{"formula": "first transition state in the aqueous cleavage of the Si-C bond of Si(OH)3-CH2SiH3 (a cluster model of SiC or SiCO) by acid hydrolysis with H3O⁺", "case": "no further explicit waters, etchant at 1 mol/L, direct path with no adduct; at this point: H transfer", "xc": "ωB97M-V/SMD//B3LYP-D4", "WBI(Si–C_leaving)": 0.59, "intrinsic atomic orbital partial charge on the central silicon atom [e]": 1.92, "IAO charge on the leaving C [e]": -1.15}
{"formula": "first intermediate along the pathway for aqueous Si–O cleavage by NH3 in SiO2 modeled as the Si(OSiH3)F2-OSiH3 cluster", "case": "3 further explicit waters, etchant at 1 mol/L, associative path; at this point: adduct", "xc": "ωB97M-V/SMD//B3LYP-D4", "WBI(Si–O_leaving)": 0.70, "intrinsic atomic orbital partial charge on the central silicon atom [e]": 1.94, "IAO charge on the leaving O [e]": -1.02, "Wiberg index of the Si–N bond just formed": 0.47}
{"formula": "180° domain wall on the (21-30) plane in wurtzite ZnSe", "case": "an IDB* with a kink every 2½ cells, whose step moves those kinks, at +3% biaxial strain across the polar axis", "xc": "LDA on r²SCAN+rVV10 geometries", "remark": "not checked against measurements", "domain-wall energy [mJ/m²]": 134.8, "domain-wall migration barrier per unit area [mJ/m²]": 76.7}
{"formula": "hydroxyl-terminated α-Al2O3(0001) (15.3 μ-OH/nm²)", "case": "band of the bend of OH bonded to two Al (the 2nd highest in wavenumber of 4 such; 2 modes per cell) at the reacting site before the step O-H* + O-MoF5* → (O)2MoF4* + HF (earlier: MoF6 binds at O-H and loses F as HF), 1.4 nm² cell", "xc": "r²SCAN+rVV10", "remark": "such values missed their lab check in r2SCAN+rVV10", "ω_harm (intensity-weighted mean) [cm^-1]": 867, "harmonic band position after H → D exchange [cm^-1]": 666}
{"formula": "an O vacancy near the interface of HfO2/SiO2 on Si0.75Ge0.25(001) strained to Si", "case": "0.7 Å into the amorphous SiO2 from interface 1, the upper (001) face of Si0.75Ge0.25 against SiO2, total charge 0, reaction: Si-Si + H2 → Si-H + H-Si", "xc": "r2SCAN meta-GGA", "remark": "one path at one site in one model; not checked against measurements", "activation energy for the reverse reaction, E_a,r [eV]": 2.35}
{"formula": "amorphous Al2O3 between Mo(110) electrodes with 6.2 more O per nm²", "case": "O atom (bonded to 1 Al at 1.81 Å and 2 Mo at 1.97 to 2.06 Å; 2.5 Å from the defect's centre; 1.3 Å outside the electrode's outer plane) at a Mo vacancy (0.3 Å outside the electrode's outer plane) in a stack", "xc": "r²SCAN ΔSCF", "remark": "atoms' shifts narrowly missed their lab check; one small model of the interface; the stack has a lower, rebuilt form; the oxide's binding energies are probably too high", "O 1s CEBE (zero at E_F, scale calibrated to one measured line) [eV]": 530.12}
{"formula": "F on the clean (-111) surface of monoclinic HfO2", "case": "coverage 0.76 per nm²", "xc": "r²SCAN+rVV10", "shortest F_ads–Hf_surf bond distance [angstrom]": 2.04}
{"formula": "the reactant complex of the gas-phase abstraction Ga(C2H5)3 + OH → Ga(C2H4)(C2H5)2 + H2O", "case": "doublet", "xc": "PW6B95-D3(BJ)//ωB97X-D3(BJ)", "remark": "not checked against measurements", "enthalpy at 298 K with respect to the infinitely separated reactants [kJ/mol]": -194.7}
{"formula": "dissociation step *Mo(C2H5)F3 → *MoF3 + *C2H5 on the (110) facet of Mo", "xc": "harmonic transition-state theory on optB88-vdW//rev-vdW-DF2", "remark": "the same calculation in rev-vdW-DF2 missed its lab check on barriers", "200 °C forward rate constant, log10(k/s⁻¹)": 8.3, "300 °C forward rate constant, log10(k/s⁻¹)": 9.1, "400 °C forward rate constant, log10(k/s⁻¹)": 9.8, "log10(k_rev/s⁻¹) at 300 °C, per site at unit coverages": 7.3}
{"formula": "aqueous Ga(OH)2(H2O)-PH2 + HF reaction (Ga–P cleavage, GaP cluster model)", "case": "1 further explicit water, etchant at 1 mol/L, a path on which the metal first binds the new group", "xc": "PBE0-D3(BJ)/SMD//B3LYP-D4", "remark": "this method missed its lab check; the metal has fewer neighbors than in many solids, so may react far more easily than its film; the metal may hold too few waters; ωB97M-V's barriers on metals are below measured ones", "activation free energy at 25 °C (largest rise from the reactants or any earlier minimum) [kJ/mol]": 57.7, "log10 of the Eyring rate constant per bond (s⁻¹) at 25 °C and 1 M etchant": 2.7}
{"formula": "bare GaN(10-10)", "case": "reaction AlCl3(g) → AlCl2* + Cl* (dissociative adsorption; AlCl2 goes to the Ga atom and Cl to the N atom) at two bonded surface atoms (bare Ga and bare N), 1.32 nm² cell", "xc": "r²SCAN+rVV10", "remark": "this method missed its lab check on barriers", "forward reaction barrier from the adsorbed state [eV]": 4.13, "relative energy of the transition state (zero = separated reactants) [eV]": 0.70, "backward reaction barrier [eV]": 0.03}
{"formula": "NH2 adsorbed on hydroxylated bixbyite Y2O3(111), with 3.1 bridging OH per nm²", "case": "coverage 0.52 per nm², intact", "xc": "rev-vdW-DF2//r²SCAN+rVV10", "remark": "not checked against measurements", "E_slab+ads − E_slab − E_ads,free [eV]": -0.91}
{"formula": "TiN", "sg": "Fm-3m", "case": "substitutional V on the Ti site at the maximum of the generalized stacking fault energy (GSFE) curve for 1/2[1-10] slip on the (110) plane", "xc": "PBEsol on r²SCAN geometries", "remark": "not checked against measurements; this method finds another magnetic state", "E_seg at the site nearest the fault plane, negative for binding [eV]": -0.279}
{"formula": "[Al(CH3CH(CH2)CH3)2(acac)](ad) → [Al(CH3CH(CH2)CH3)(acac)](ad) + CH3CH(CH2)CH3(ad) on CoAl(110) (Al/Co termination)", "case": "acac: acetylacetonate", "xc": "optB88-vdW//rev-vdW-DF2", "remark": "the same calculation in rev-vdW-DF2 missed its lab check; the program warned about an electronic state; an earlier saddle may be higher", "activation energy (E_a) relative to the adsorbed reactant state [eV]": 0.81, "apparent activation energy relative to the gas-phase reactant [eV]": -1.27}
{"formula": "Ti substituting for Si at the coincidence interface of C54 TiSi2(001) with Si-terminated 3C-SiC(111)", "case": "one antisite atom per 0.59 nm², matched at 3:7 surface cells, rotated by 10.7°, SiC strained by 1.6% and 1%, with a the shortest axis and c the longest", "xc": "GGA-PBEsol", "remark": "the same calculation in r2SCAN missed its lab check; an idealized interface, with no sites tried inside the SiC; includes a transfer of charge that parted faces wouldn't have", "Rice–Wang cohesion change ΔW_sep per antisite atom on the SiC fracture surface (negative means embrittling, positive means strengthening) [eV]": 1.45}
{"formula": "Si(100)-(2×1), with one H on each dimer atom", "case": "etch step H2O2(g) → H2O (near the surface, with no covalent bond to it) + O (on its neighbour Si and a further Si), with the surface's Si-Si parted (the first reaction of H2O2 near the Si-Si back bond of (*Ge)(*Si)(*SiH)SiH; Ge in place of one of the site's Si neighbours), 1.18 nm² cell", "xc": "r²SCAN+rVV10", "remark": "not checked against measurements", "E_ads before reaction (negative = bound) [eV]": -0.29, "energy of the product relative to the separated reactants [eV]": -4.94}
{"formula": "loss of one O atom from adsorbed MoOBr to the surface, forming MoBr* and O*, on Si-terminated Mo3Si(110)", "xc": "RPBE//rev-vdW-DF2", "activation energy (E_a) relative to the adsorbed reactant state [eV]": 0.89}
{"formula": "amorphous In-Zn oxide (In:Zn = 1:3)", "case": "O atom (neighbours Zn at 1.98 Å (which has 4 O), Zn at 2.07 Å (5 O), Zn at 2.08 Å (4 O), In at 2.22 Å (5 O); H at 2.21 Å; 2.21 Å from the defect) at interstitial H (charge 0; as H on metal; nearest metals Zn at 1.7 Å, Zn at 2.0 Å, Zn at 2.2 Å, Zn at 2.7 Å and Zn at 2.8 Å)", "xc": "r2SCAN meta-GGA", "remark": "a learned potential made the glass; the structure isn't a minimum in HSE06; this form is never the stable one in HSE06", "¹⁷O isotropic hfcc [MHz]": -62.0, "¹⁷O hyperfine coupling A_xx (smallest-magnitude principal value) [MHz]": -34.0, "intermediate-magnitude principal component of the oxygen-17 hyperfine interaction [MHz]": -34.0, "¹⁷O hyperfine principal value (largest in magnitude) [MHz]": -118}
{"formula": "Al(CH3CH(CH2)CH3)2F* → Al(CH3CH(CH2)CH3)2* + F* on the Al-terminated γ-TiAl(110) surface", "xc": "r²SCAN+rVV10//rev-vdW-DF2", "remark": "the same calculation in rev-vdW-DF2 missed its lab check; the slab's lower magnetic state isn't used", "activation energy (E_a) relative to the adsorbed reactant state [eV]": 0.70, "apparent activation energy relative to the gas-phase reactant [eV]": -1.23}
{"formula": "CO bound to the (001) face of β-Mo2N terminated by both molybdenum and nitrogen", "xc": "detailed balance with unit sticking on r²SCAN+rVV10//rev-vdW-DF2", "remark": "the same calculation in rev-vdW-DF2 missed its lab check on binding energies", "lg(k_des/s⁻¹) at T = 200 °C": -6.2, "lg(k_des/s⁻¹) at T = 300 °C": -2.3, "lg(k_des/s⁻¹) at T = 400 °C": 0.4}
{"formula": "single N-for-O substitution in a low-density model of amorphous InGaZnO4 at 5.24 g/cm³", "case": "at an O site originally bonded to Ga at 1.82 Å, Ga at 1.89 Å, Zn at 2.03 Å", "xc": "HSE06 (relaxed in HSE06)", "remark": "a learned potential made the glass; not checked against measurements, and a related check on crystals missed; one site in one model", "reaction energy for filling the oxygen vacancy with ½N2 (charge state 0 → -1, Fermi level at the CBM, negative if favorable) [eV]": -0.25, "reaction energy for filling the oxygen vacancy with ½N2 (charge state +2 → -1, Fermi level at the CBM, negative if favorable) [eV]": 0.13}
{"formula": "aluminum- and cerium-doped Pca2_1 ZrO2 with the two dopants on 6.25% and 3.12% of the cation sites respectively and 1.56% of the O sites vacant for charge compensation", "case": "stress-free, one quasi-random Zr29Al2CeO63 cell, single domain, axis 1 the long one and 3 along the polarization as counted from fluorite", "xc": "DFT-LDA", "remark": "not checked against measurements", "stress-form piezoelectric constant (e33) [C m⁻²]": -2.04, "stress-form piezoelectric constant (e31) [C m⁻²]": -0.80, "stress-form piezoelectric constant (e32) [C m⁻²]": -1.80, "stress-form piezoelectric constant (e15) [C m⁻²]": -0.09, "stress-form piezoelectric constant (e24) [C m⁻²]": 0.88}
{"formula": "NH2/NH-terminated β-Si3N4(0001) with 6.0 NH2 nm⁻² and 6.0 NH nm⁻²", "case": "N atom (in AlClH2N; bonded to 2 H and Al; accepting an H bond from N, donating an H bond to N) of the adsorbed product of the step N-AlMeCl* + NH3 → N-AlCl(NH2)* + CH4 (earlier: AlMe2Cl monomer binds at N-H and loses Me as CH4), coverage 0.67 per nm²", "xc": "r²SCAN ΔSCF on r²SCAN+rVV10 geometries", "remark": "its lab check passed, but had no case like this; the product may have lower forms", "N 1s BE (vs. E_vac of the adsorbate-free surface, one-point calibration to experiment) [eV]": 400.97, "N 1s binding energy shift relative to the substrate peak [eV]": 0.55, "initial-state part of BE(N 1s) − BE(substrate N 1s) [eV]": -0.32, "N 1s core-level shift from the substrate line (final-state part only) [eV]": 0.87}
{"formula": "gaseous GaCl3(NH3)⁺", "case": "doublet, cation of: amminetrichlorogallium", "xc": "ωB97X-D3(BJ)", "net atomic charge of gallium in the Hirshfeld scheme [e]": 0.52, "algebraically smallest Hirshfeld charge of an individual chlorine atom [e]": -0.10, "Hirshfeld charge of the most positive chlorine atom [e]": 0.07, "ammine ligand charge (Hirshfeld) [e]": 0.45, "Hirshfeld atomic spin population of gallium": 0.01, "lowest Hirshfeld spin population (N_α − N_β) on one Cl atom": 0.00}